| Formula | Case | Method | Remark | Result |
|---|---|---|---|---|
| gaseous TiF4(NHMe2)⁻ | doublet, anion of: (dimethylamine)tetrafluorotitanium | ωB97X-D3(BJ) | - | Hirshfeld charge on the Ti atom 0.38 e; least positive Hirshfeld charge on one F atom -0.39 e; most positive Hirshfeld charge on one F atom -0.35 e; Hirshfeld charge on the dimethylamine ligand 0.08 e; Hirshfeld spin population on the Ti atom 0.89; lowest Hirshfeld spin population on one F atom 0.01 |
| gaseous TiI2 | name: titanium diiodide | ωB97X-D3(BJ) | - | Hirshfeld charge on the Ti atom 0.39 e; Hirshfeld charge on each I atom -0.19 e; Hirshfeld spin population on the Ti atom 1.97; Hirshfeld spin population on each I atom 0.01 |
| gaseous Ti(SiCl3)Cl3⁻ | doublet, anion of: trichloro(trichlorosilyl)titanium | ωB97X-D3(BJ) | - | Hirshfeld charge on the Ti atom 0.23 e; Hirshfeld charge on the trichlorosilyl ligand -0.41 e; least positive Hirshfeld charge on one lone Cl on the central Ti -0.29 e; most positive Hirshfeld charge on one lone Cl on the central Ti -0.24 e; Hirshfeld spin population on the Ti atom 0.90; Hirshfeld spin population on the trichlorosilyl ligand 0.03 |
| gaseous Ti(OMe)4⁺ | doublet, cation of: tetramethoxotitanium | ωB97X-D3(BJ) | - | Hirshfeld charge on the Ti atom 0.73 e; least positive Hirshfeld charge on one methoxo ligand -0.05 e; most positive Hirshfeld charge on one methoxo ligand 0.36 e; Hirshfeld spin population on the Ti atom -0.01; lowest Hirshfeld spin population on one methoxo ligand 0.01; highest Hirshfeld spin population on one methoxo ligand 0.95 |
| gaseous TiH⁺ | triplet, cation of: titanium monohydride | ωB97X-D3(BJ) | - | Hirshfeld charge on the Ti atom 1.13 e; Hirshfeld charge on the H atom -0.13 e; Hirshfeld spin population on the Ti atom 2.01; Hirshfeld spin population on the H atom -0.01 |
| gaseous Ti(MeCp)Cl3 | name: trichloro(methylcyclopentadienyl)titanium | ωB97X-D3(BJ) | - | Hirshfeld charge on the Ti atom 0.35 e; Hirshfeld charge on the methylcyclopentadienyl ligand 0.19 e; Hirshfeld charge on each Cl atom -0.18 e |
| gaseous TiCl3(NH3) | name: amminetrichlorotitanium | ωB97X-D3(BJ) | - | Hirshfeld charge on the Ti atom 0.39 e; least positive Hirshfeld charge on one Cl atom -0.24 e; most positive Hirshfeld charge on one Cl atom -0.21 e; Hirshfeld charge on the ammine ligand 0.33 e; Hirshfeld spin population on the Ti atom 0.90; lowest Hirshfeld spin population on one Cl atom 0.00 |
| gaseous TiClI⁺ | doublet, cation of: chloroiodotitanium | ωB97X-D3(BJ) | - | Hirshfeld charge on the Ti atom 0.86 e; Hirshfeld charge on the Cl atom -0.01 e; Hirshfeld charge on the I atom 0.15 e; Hirshfeld spin population on the Ti atom 1.05; Hirshfeld spin population on the Cl atom -0.01; Hirshfeld spin population on the I atom -0.04 |
| gaseous TiF(NH3) | name: amminefluorotitanium | ωB97X-D3(BJ) | a ground state's spin is unsure | Hirshfeld charge on the Ti atom 0.12 e; Hirshfeld charge on the F atom -0.36 e; Hirshfeld charge on the ammine ligand 0.24 e; Hirshfeld spin population on the Ti atom 2.86; Hirshfeld spin population on the F atom 0.02; Hirshfeld spin population on the ammine ligand 0.11 |
| gaseous TiEtCl3 | name: trichloro(ethyl)titanium | ωB97X-D3(BJ) | - | Hirshfeld charge on the Ti atom 0.45 e; Hirshfeld charge on the ethyl ligand -0.03 e; Hirshfeld charge on each Cl atom -0.14 e |
| gaseous TiOI⁺ | singlet, cation of: iodooxotitanium | ωB97X-D3(BJ) | - | Hirshfeld charge on the Ti atom 1.08 e; Hirshfeld charge on the O atom -0.23 e; Hirshfeld charge on the I atom 0.15 e |
| gaseous TiCl4(AsH3)⁻ | doublet, anion of: (arsine)tetrachlorotitanium | ωB97X-D3(BJ) | - | Hirshfeld charge on the Ti atom 0.20 e; least positive Hirshfeld charge on one Cl atom -0.34 e; most positive Hirshfeld charge on one Cl atom -0.31 e; Hirshfeld charge on the arsine ligand 0.07 e; Hirshfeld spin population on the Ti atom 0.89; Hirshfeld spin population on each Cl atom 0.03 |
| gaseous Ti(NH2)4 | name: tetraamidotitanium | ωB97X-D3(BJ) | - | Hirshfeld charge on the Ti atom 0.58 e; Hirshfeld charge on each amido ligand -0.15 e |
| gaseous TiCl4(PMe3) | name: tetrachloro(trimethylphosphine)titanium | ωB97X-D3(BJ) | - | Hirshfeld charge on the Ti atom 0.33 e; least positive Hirshfeld charge on one Cl atom -0.19 e; most positive Hirshfeld charge on one Cl atom -0.15 e; Hirshfeld charge on the trimethylphosphine ligand 0.30 e |
| gaseous TiCl(NH2)⁻ | doublet, anion of: amidochlorotitanium | ωB97X-D3(BJ) | - | Hirshfeld charge on the Ti atom -0.25 e; Hirshfeld charge on the Cl atom -0.41 e; Hirshfeld charge on the amido ligand -0.34 e; Hirshfeld spin population on the Ti atom 1.02; Hirshfeld spin population on the Cl atom 0.00; Hirshfeld spin population on the amido ligand -0.02 |